First-principles data

With rMS-RPBEl, we obtain for Cu₈Al (I4/mmm) a heat of formation of -0.10 eV/atom.
Calculations on Ti8NiCu3 (P4/mmm) with DFT-LDA (remark: doubtful: it includes the strain energy of another functional's geometry) yield a heat of formation of -0.14 eV/atom.
With PET-OMat-S (machine-learned potential), we obtain for CdSn₂Se₃ (Immm) a heat of formation of -0.45 eV/atom.
With LAK, we obtain for K₃MoTe₄ (I-43m) (remark: doubtful: it includes the strain energy of another functional's geometry) a heat of formation of -0.73 eV/atom.